At the r²SCAN level, a neutral Sb vacancy (site 2 of 5) in In5Ga2As2Sb5 [R3m] (42-atom cell) shows an avg. 1NN radial relaxation around the defect (+ outward, − inward) of -0.740 angstrom and a max. displacement of host atoms of 2.923 angstrom.

According to r²SCAN, a neutral Sn vacancy (site 1 of 4) in La3Co2Sn7 [P2/m] (24-atom cell) has an avg. 1NN radial relaxation around the defect (+ outward, − inward) of -0.015 angstrom and a max. displacement of host atoms of 0.035 angstrom.

At the r²SCAN level, a neutral zirconium vacancy (V_{Zr}) in Ru2NbZr [Fm-3m, No. 225] (32-atom cell) shows an avg. 1NN radial relaxation around the defect (+ outward, − inward) of -0.040 angstrom and a max. displacement of host atoms of 0.122 angstrom.

According to HSE, a neutral selenium vacancy (V_{Se}) in Zn5MgS5Se [P3m1, No. 156] (48-atom cell) has an avg. 1NN radial relaxation around the defect (+ outward, − inward) of -0.234 angstrom and a max. displacement of host atoms of 0.423 angstrom.

According to r²SCAN, a neutral titanium vacancy (V_{Ti}) (12-fold site) in Ga2Ti6C [P4/mmm, No. 123] (36-atom cell) has an avg. 1NN radial relaxation around the defect (+ outward, − inward) of -0.026 angstrom and a max. displacement of host atoms of 0.206 angstrom.

According to HSE, a neutral aluminum vacancy (V_{Al}) in Al2BaSe2Te2 [Cccm, No. 66] (28-atom cell) has an avg. 1NN radial relaxation around the defect (+ outward, − inward) of -0.193 angstrom and a max. displacement of host atoms of 1.536 angstrom.

At the r²SCAN level, a neutral arsenic-on-gallium antisite defect (As_{Ga}) (site 6 of 8) in Ga8P2As3Sb3 [Pm, No. 6] (32-atom cell) shows an avg. 1NN radial relaxation around the defect (+ outward, − inward) of 0.113 angstrom and a max. displacement of host atoms of 0.259 angstrom.

According to r²SCAN, a neutral copper-on-nickel antisite defect (Cu_{Ni}) in Cu13Ni2 [P-1, No. 2] (30-atom cell) has an avg. 1NN radial relaxation around the defect (+ outward, − inward) of 0.011 angstrom and a max. displacement of host atoms of 0.017 angstrom.

According to GGA-PBEsol, a neutral iron-on-gallium antisite defect (Fe_{Ga}) in GaFeRuMn [R3m, No. 160] (32-atom cell) (remark: doubtful) has an avg. 1NN radial relaxation around the defect (+ outward, − inward) of -0.026 angstrom and a max. displacement of host atoms of 0.059 angstrom.

At the r²SCAN level, a neutral arsenic vacancy (V_{As}) in ScAsSe [I4/mmm, No. 139] (30-atom cell) shows an avg. 1NN radial relaxation around the defect (+ outward, − inward) of -0.073 angstrom and a max. displacement of host atoms of 0.170 angstrom.

According to r²SCAN, a neutral silicon vacancy (V_{Si}) (next to 5 Ge, 1 Nb, 4 Si and 4 Ti) in NbTi3Ge5Si3 [P2, No. 3] (36-atom cell) has an avg. 1NN radial relaxation around the defect (+ outward, − inward) of -0.026 angstrom and a max. displacement of host atoms of 0.167 angstrom.

At the r²SCAN level, a neutral zinc-on-vanadium antisite defect (Zn_{V}) in ZnMn2V [P4/mmm, No. 123] (32-atom cell) (remark: doubtful) shows an avg. 1NN radial relaxation around the defect (+ outward, − inward) of 0.025 angstrom and a max. displacement of host atoms of 0.025 angstrom.